First-principles data

Q: What does Boltzmann equation in the hybrid HSE06 give for tetragonal MoCuCsTe4 [I-4, tetragonal] (temperature: 300)?
A: The mean lattice thermal conductivity at 300 K by the Boltzmann equation in HSE06 is 0.48 W/(m K), the lattice thermal conductivity in its worst direction at 300 K by the Boltzmann equation in HSE06 is 0.21 W/(m K), the ratio of the best direction's lattice thermal conductivity to the worst's at 300 K by the Boltzmann equation in HSE06 is 4.81, the mean width of the phonons, as a share of their frequency, at 300 K by the Boltzmann equation in HSE06 is 6.00 % and the share of the lattice thermal conductivity that is tunnelling between modes at 300 K by the Boltzmann equation in HSE06 is 13.27 %.